With PBE+D3(BJ), we obtain for Cr replacing Ta in trigonal MoS4Ta [No. 164] (1/6 substitution) a DOS within ~0.4 eV of EF of 0.276 states/eV per atom, a spin polarization near EF of -19.44 %, a total spin moment per cell of 1.954 μB and a largest atomic spin magnetic moment of 1.473 μB.
With GGA-PBEsol, we obtain for a neutral vacancy on the Ti sublattice in rhombohedral COTi2 [No. 166] (28-atom supercell) a DOS within ~0.4 eV of EF of 0.335 states/eV per atom.
Calculations on the (11-20) rhombohedral potassium bismuth disulfide surface [No. 166] (8.3 Å thick) with GGA-PBE yield an electron affinity of 2.42 eV.
With GGA-PBE, we obtain for monoclinic NbO4Ti [No. 7] (remark: doubtful: it includes the strain energy of another functional's geometry) a formation enthalpy of -2.80 eV atom⁻¹.
Calculations on the neutral Cu interstitial in tetragonal LaNb2O8Sc [No. 82] (24-site supercell, all Δμ = 0 relative to the elemental phases) with GGA-PBEsol (remark: doubtful: it includes the strain energy of another functional's geometry) yield a formation energy E_f of 3.91 eV.
Calculations on trigonal Mo2S7TeW2 [No. 156] with r2SCAN+D3(BJ) yield a unit cell dimension a of 3.211 Å and a length of lattice vector c of 25.17 Å.
Calculations on the (1 1 0) theta-aluminum(III) oxide surface (5.7 Å thick) with GGA-PBEsol yield an ionization potential (IP) of 7.32 eV.
Calculations on ScTaO4 [C2/m] with SevenNet-0 (machine-learned potential) yield a volume per atom of 14.0 Å³/atom.
Calculations on orthorhombic Al2CdGa2O8Zn [No. 44] with MACE-MPA-0 (machine-learned potential) yield a volume per atom of 10.8 Å³/atom.
With GGA-PBE, we obtain for a neutral vacancy on the Hf sublattice in hexagonal hafnium diboride (24-atom supercell) a DOS within ~0.4 eV of EF of 0.166 states/eV per atom.
With GGA-PBE, we obtain for the (11-20) rhombohedral Al2AuCoIn2 surface [No. 166] (4.2 Å thick) an avg. NN distance rNN of 2.556 Å, a height difference between the highest and lowest nuclei in the film of 2.752 Å and a smallest interatomic separation of 2.326 Å.
With GGA-PBE, we obtain for the (1 0 0) monoclinic Au3Pd surface [No. 12] (14.1 Å thick) a work function φ of 5.20 eV.
Calculations on AuReO4 [I41/a] with LAK yield a hole effective mass (harmonic mean over directions) of 1.688 m₀.
Calculations on the (1 1 0) B2 caesium iodide surface (9.6 Å thick) with HSE06 hybrid DFT yield a calculated band-gap energy of 4.31 eV. Experimentally, bulk CsI (CsCl type, Pm-3m) has a band gap of 6.1 eV.
Calculations on As replacing S (next to 3 Zr) in hexagonal MoS4Zr [No. 187] (x_As = 6.25%) with r2SCAN+rVV10 yield a DOS within ~0.4 eV of EF of 0.223 states/eV per atom.
With GGA-PBEsol, we obtain for monoclinic Cd5PbSe5Te [No. 8] a volume per atom of 30.1 Å³/atom.
With GLLB-SC, we obtain for ZnSnPAs [Cc] a hole effective mass (harmonic mean over directions) of 0.116 m₀.
With GGA-PBE, we obtain for the (0001) rhombohedral diiron trioxide surface [No. 167] (4.4 Å thick) (remark: doubtful) a work function φ of 3.67 eV. In the lab, Fe2O3 (α, R-3c) shows a work function of 5.4 eV (single crystal, (0001) face, polished and annealed).
Calculations on Bi replacing Te in NiAs-type magnesium telluride (1/24 substitution) with PET-OMat-S (machine-learned potential) yield an energy of substitution of 2.09 eV.
With GGA-PBEsol, we obtain for the (0 1 0) monoclinic CuGaSSe surface [No. 9] (7.7 Å thick) an avg. NN distance rNN of 2.265 Å, a height difference between the highest and lowest nuclei in the film of 6.377 Å and a smallest interatomic separation of 2.181 Å.
With MACE-MPA-0 (machine-learned potential), we obtain for the (0001) trigonal Fe2Ni surface [No. 164] (12.3 Å thick) a surface energy of 2.57 J/m².
Calculations on rock-salt lithium chloride with r2SCAN meta-GGA yield a longitudinal acoustic velocity (polycrystalline average) of 5.761 km/s, a vt (polycrystal) of 3.453 km/s and a Debye temperature derived from elastic moduli of 444.4 K. Measurements on LiCl (Fm-3m) find a longitudinal speed of sound of 5.273 km/s (rock salt, 295 K, Hill average of measured single-crystal constants, ultrasonic pulse), a transverse speed of sound of 3.108 km/s (rock salt, 300 K, Hill average of measured single-crystal constants, ultrasonic pulse) and a Debye temperature of 422 K.
Calculations on a nanosheet of rhombohedral Sb2SeTe2 [No. 160] (2 ML) with r2SCAN+D4 (remark: doubtful) yield an electron affinity of 4.07 eV.
Calculations on tetragonal CuScSe2 [No. 122] with rev-vdW-DF2 (remark: doubtful: it includes the strain energy of another functional's geometry) yield a formation enthalpy of -0.94 eV atom⁻¹.
Calculations on a neutral vacancy on the W sublattice in hexagonal NbS4W [No. 187] (24-atom supercell) with optB88-vdW yield a DOS within ~0.4 eV of EF of 0.681 states/eV per atom.
Calculations on a nanosheet of monoclinic silver fluorosulfonate [No. 12] (1 monolayer) with HSE06@PBE yield a calculated minimum vertical band gap of 4.079 eV.
With GGA-PBEsol, we obtain for the (10-10) facet of melonite (nickel ditelluride) (16.6 Å thick) an avg. NN distance rNN of 2.520 Å, a height difference between the highest and lowest nuclei in the film of 15.19 Å and a smallest interatomic separation of 2.492 Å.
Calculations on the (0 1 0) orthorhombic AsGaInP surface [No. 26] (7.2 Å thick) with AM05 yield an ionization potential (IP) of 4.82 eV.
With GGA-PBE, we obtain for the (10-11) surface of PtNi2 [P-3m1] (4.3 Å film) (remark: doubtful: it includes the strain energy of another functional's geometry) a surface energy of 2.41 J/m².
Calculations on the (1 1 1) L12 In3Y surface (5.3 Å thick) with GGA-PBEsol yield a DOS within ~0.2 eV of EF of 0.778 states/eV per atom.
With PBE+D3, we obtain for Pb replacing Li in orthorhombic B4GeLi [No. 47] (1/4 substitution) a DOS within ~0.4 eV of EF of 0.259 states/eV per atom.
Calculations on cubic Mo2TaW [No. 225] with r2SCAN+rVV10 yield a calculated band-gap energy of 0.00 eV.